pristine (110) surface of rutile SnO2, ordered monolayer of the carboxylic acid C12H24O3 (R-COOH → RCOO* + H*, R = 11-hydroxyundecyl, H* on a surface anion); BEEF-vdW on rev-vdW-DF2 geometries (remark: this kind of calculation missed its lab check; sensitive to the slab's thickness; at one density or more, not every molecule is bonded to the surface; at one density or more, protons moved, so the layer isn't quite the equation's product); surface density that minimises the energy per adsorbed molecule (2.33, 3.11 and 4.66 compared) 2.33 molecules/nm²
wurtzite GaN, complex of a Zn dopant on a Ga site and a N monovacancy, total magnetic moment 1 μB for q = +1 and 0 μB for q = 0; DD-r2SCAN (remark: one charge is never the lowest (negative U)); (1+/0) charge transition level above the VBM 1.13 eV; (1+/0) charge transition level below the CBM 2.56 eV
bare W(110) surface, ordered monolayer of the carboxylic acid C7HF5O2 (R-COOH → RCOO* + ½ H2, R = pentafluorophenyl), grafting density 2.83 molecules/nm², 1 per simulation cell; rev-vdW-DF2 (remark: this kind of calculation missed its lab check; a carboxylate has bent over, and binds through its carbon too); d_SAM (top uncoated-surface atom to top adsorbate atom, excl. H) 6.1 Å
GaAs(110) fully covered with Ga-OH and As-H groups (one OH per top Ga, one H per top As), surface O atom (bonded to Ga, and to W of the adsorbate; 0.1 Å below the adsorbate-free surface's top heavy atom) beside the adsorbed product of the step O-H* + WF6 → O-WF5* + HF, coverage 0.74 × 10¹⁴ cm⁻²; r2SCAN ΔSCF on r2SCAN+rVV10 geometries (remark: its lab check passed, but had no case like this; the surface is metastable, as it has a lower form; the product may have lower forms; less sure, as electrons probably drifted into a level that the hole pulls down); O 1s core ionization energy (relative to the vacuum level of the surface with no adsorbate, calibrated using one experimental peak) 536.46 eV
bond scission SiH3Cl* → SiH3* + Cl* on Ru/Si-terminated CsCl-structure RuSi(110) bearing 16.5 Ru per nm², A = 0.97 nm²; r2SCAN+rVV10//rev-vdW-DF2 (remark: the same calculation in rev-vdW-DF2 missed its lab check on clean surfaces' barriers; the surface itself rearranges; may include the slab's own magnetism; the program warned about an electronic state; only an estimate, as no saddle converged; a reactant or product has no intact minimum; it binds differently on the clean surface); ETS(covered) − ETS(clean), both relative to the gas phase 0.76 eV
the reaction AlH(N(CH3)3)* → AlH* + N(CH3)3* on Al-terminated NiAl(100); RPBE//rev-vdW-DF2 (remark: this method puts whole depositions too far uphill); reaction energy E_rxn, non-interacting separate adsorbates 0.02 eV
reaction NiCp(NO)* → Ni(NO)* + (Cp)* on Ni-terminated δ-Ni2Si(100) (axes b < a < c) precovered with 22.9 Ni per nm², A = 1.05 nm²; harmonic transition-state theory on RPBE//rev-vdW-DF2 (remark: the saddle has no imaginary mode on a rigid slab; may be too fast, as any rise to the separated fragments isn't counted); log10 of the forward rate constant in s⁻¹ at 200 °C 11.6; log10 of the forward rate constant in s⁻¹ at 300 °C 11.8; log10 of the forward rate constant in s⁻¹ at 400 °C 12.0; log10 of the reaction probability per incident gas molecule at 300 °C 0.0
Sc-Al compound ScAl (space group #221), Mo diffusion via vacancies, replacing aluminum, with an aluminum-site vacancy as its partner; DFT (r2SCAN) (remark: not checked against measurements); binding energy of the solute–vacancy pair (positive values mean binding) -0.16 eV